DFT results

formula & space group & case & theory & remark & result \\
\hline
bixbyite indium(III) oxide & Ia-3 & O_i defect, charge 0, C1 symmetry & HSE06 at r²SCAN's lattice & - & O-O bond distance at the defect site 1.456 Å \\
α-cristobalite SiO2(101) with 4.9 Si-CH3 per nm² & - & O atom (in O2; bonded to O, and to Si of the surface) of reacted O2 (turned into CH3O2 (with CH3 from the slab, on Si)), coverage 0.61 per nm² & r²SCAN+rVV10 & other products may be lower & O-O bond distance 1.47 Å; oxygen–silicon bond distance to the surface 1.66 Å; z coordinate relative to the highest non-hydrogen atom of the slab without adsorbate -0.8 Å \\